First-principles data

Compound  Space group  Case  Method  Result
tetragonal Ba₃Ag₂Zn  P4/mmm, #123  -  r2SCAN meta-GGA  avg. Bader vol. (Ba) 30.7 Å^3; avg. Bader vol. (Ag) 38.1 Å^3; avg. Bader vol. (Zn) 36.4 Å^3
monoclinic Hf₆P₂N  C2/m, #12  -  r2SCAN meta-GGA  reflectivity at 450 nm 50 %; reflectivity at 550 nm 50 %; reflectivity at 633 nm 50 %; reflectivity at 650 nm 49 %
Pb4SeBr6  Imm2  -  r²SCAN+rVV10  average Bader charge of Pb 1.16 e; average Bader charge of Se -0.88 e; average Bader charge of Br -0.63 e
orthorhombic Sc₃As  Pnma, #62  -  r2SCAN meta-GGA  L* 72; a* (CIELAB colour) 3; b* 10; colour coordinate C* (CIELAB) 10
tetragonal Ca₄AuSn₃  P4/mmm, #123  119Sn Mössbauer spectrum  r2SCAN meta-GGA  site-averaged isomer shift δ_IS (CaSnO₃ or SnO₂ reference) 2.22 mm/s
tetragonal La₂CuZn₄Al₃  P4̄m2, #115  -  r2SCAN meta-GGA  Cu NQCC (absolute value) 1.94 MHz; max. NQR freq. (Cu) 0.969 MHz
Li3Zn(CO3)(PO4)  P21  -  r²SCAN shifted to the HSE06 gap  photon energy at which the direct absorption coefficient reaches 1 μm⁻¹ 7.34 eV; theoretical excess of the optical onset over the energy gap 0.79 eV; photon energy at which the direct absorption coefficient reaches 10 μm⁻¹ 8.29 eV; linear absorption coefficient (direct transitions, 589 nm) 0.00 per μm; theoretical maximum power conversion efficiency of a 0.5 μm thick solar cell from direct absorption 0.0 %
tetragonal Sc₂CoPt₃Si₄  P4̄m2, #115  -  r2SCAN meta-GGA  EFG tensor eigenvalue V_zz for Sc 1.87 ×10²¹ V/m²; electric field gradient asymmetry η at the scandium nucleus 0.15; Sc NQCC (absolute value) 9.93 MHz; max. NQR freq. (Sc) 2.12 MHz; EFG tensor eigenvalue V_zz for Co -4.40 ×10²¹ V/m²; electric field gradient asymmetry η at the cobalt nucleus 0.04
rhombohedral bismuth indate  R3̄, #148  -  r2SCAN meta-GGA  ab-plane hole mass 4.3 mₑ; hole mass parallel to the c-axis 3.8 mₑ
orthorhombic Ca₃Rh₄Sb₄  Immm, #71  -  r2SCAN meta-GGA  per-atom electron population of the occupied Rh(4d) states 8.6; band center ε_4d − E_F of occupied Rh states -2.19 eV; per-atom electron population of the occupied Sb(5s) states 1.6; band center ε_5s − E_F of occupied Sb states -9.93 eV; per-atom electron population of the occupied Sb(5p) states 3.8; band center ε_5p − E_F of occupied Sb states -3.34 eV
orthorhombic chromium vanadate  Pmn2₁, #31  -  r²SCAN+U  formation enthalpy -2.32 eV/atom
tetragonal DyMgSn  I4/mmm, #139  119Sn Mössbauer spectrum  r2SCAN meta-GGA  isomeric shift of Sn referred to CaSnO₃ or SnO₂ 1.83 mm/s; nuclear quadrupole splitting of Sn -0.54 mm/s; EFG tensor eigenvalue V_zz for Sn 6.57 ×10²¹ V/m²; electric field gradient asymmetry η at the tin nucleus 0.00
cubic K₂UTaO₆  Fm3̄m, #225  -  r²SCAN+U  per-atom electron population of the occupied K(3p) states 6.0; centroid of the occupied K 3p PDOS (E_VBM = 0) -12.32 eV; per-atom electron population of the occupied U(6d) states 1.6; centroid of the occupied U 6d PDOS (E_VBM = 0) -3.67 eV; per-atom electron population of the occupied U(5f) states 2.5; centroid of the occupied U 5f PDOS (E_VBM = 0) -1.51 eV
rhombohedral Hf₂V₃Fe  R3̄m, #166  -  r2SCAN meta-GGA  net magnetization 0.11 μ_B/atom
orthorhombic LaYC  Pmmn, #59  -  r²SCAN+rVV10  plasma energy ħω_p 2.67 eV; Fermi-surface rms average of v_F 3.08 ×10⁵ m/s; λ × ρ_0 22.2 ×10⁻¹⁶ Ω m²; smallest intraband plasma frequency 1.84 eV; maximum plasma frequency 3.28 eV; resistivity scaling figure of merit ρλ for the best axis 14.8 ×10⁻¹⁶ Ω m²
orthorhombic MnPd₆Zn₅  Cmmm, #65  -  r2SCAN meta-GGA  volume 14.1 Å^3/atom
tetragonal Y₂RuAl₄Ge₂  I4/mmm, #139  -  r2SCAN meta-GGA  average Bader charge of Y 1.57 e; average Bader charge of Ru -4.93 e; average Bader charge of Al 1.50 e; average Bader charge of Ge -2.12 e
cubic HfNi₇  Fm3̄m, #225  -  r2SCAN meta-GGA  ε″ (interband, 3 eV) 17; ε″ (interband, 5 eV) 9.3
cubic Co₄InS₈  F4̄3m, #216  -  r2SCAN meta-GGA  reflectivity at 450 nm 36 %; reflectivity at 550 nm 39 %; reflectivity at 633 nm 39 %; reflectivity at 650 nm 41 %
monoclinic Cs₂Nb₃O₅Cl₇  C2/c, #15  -  r²SCAN+rVV10  electron effective mass along b 8.7 mₑ; electron effective mass m_e* at 14° from c 18 mₑ
monoclinic Ni₃RuB₂  C2/m, #12  -  r2SCAN meta-GGA  EFG tensor eigenvalue V_zz for Ru -2.05 ×10²¹ V/m²; electric field gradient asymmetry η at the ruthenium nucleus 0.73; Ru NQCC (absolute value) 22.8 MHz; max. NQR freq. (Ru) 6.29 MHz
tetragonal Pt₂CuAl  P4/mmm, #123  -  r2SCAN meta-GGA  spectral width of the hyperbolic regime 0.00 eV; average interband ε₂ between 800 and 2500 nm 41
rhombohedral RbCeTeS  R3m, #160  -  r²SCAN+rVV10 shifted to the HSE06 gap  ordinary index n_o at 589 nm (E ⊥ c) 2.35; index of refraction along c at a wavelength of 589 nm 2.21
Ca2AgAuP2  P-6m2  -  r2SCAN meta-GGA  formation enthalpy -0.93 eV/atom
V3ZnN  Cmcm  -  r2SCAN meta-GGA  G 94.2 GPa; E 238 GPa; negative ratio of transverse to axial strain 0.26; mass per unit volume 6.56 g/cm3; bulk modulus under hydrostatic loading 168 GPa; universal anisotropic index 0.44
cubic Fr₂NaAmBr₆  Fm3̄m, #225  -  HSE06 hybrid DFT  theoretical energy gap 2.52 eV
rhombohedral K₃LiU₃S₈  R3̄m, #166  -  r²SCAN+rVV10  avg. Bader vol. (K) 21.6 Å^3; avg. Bader vol. (Li) 4.1 Å^3; avg. Bader vol. (U) 19.7 Å^3; avg. Bader vol. (S) 34.0 Å^3
C10H12Cl2N2Si  C2/c  -  r²SCAN+rVV10  theoretical a_V (lowest direct gap) 1.28 eV; bulk modulus under hydrostatic loading 12.3 GPa
monoclinic TiVSe₄  P2/m, #10  -  r²SCAN+rVV10  G 23.7 GPa; E 58.8 GPa; negative ratio of transverse to axial strain 0.24; mass per unit volume 5.42 g/cm3; bulk modulus under hydrostatic loading 31.3 GPa; universal anisotropic index 2.2
orthorhombic LiGdCu₂F₈  I222, #23  -  r2SCAN meta-GGA  formation enthalpy -2.90 eV/atom
TaRuIrPt  Pmmm  -  r2SCAN meta-GGA  Ta 5d partial density of states at the Fermi level per eV per Ta atom 0.13; Ru 4d partial density of states at the Fermi level per eV per Ru atom 0.58; Ir 5d partial density of states at the Fermi level per eV per Ir atom 0.40; Pt 5d partial density of states at the Fermi level per eV per Pt atom 0.19
BaNb4O11  P6322  -  r2SCAN meta-GGA  EFG tensor eigenvalue V_zz for Ba -6.72 ×10²¹ V/m²; electric field gradient asymmetry η at the barium nucleus 0.00; Ba NQCC (absolute value) 38.4 MHz; max. NQR freq. (Ba) 19.2 MHz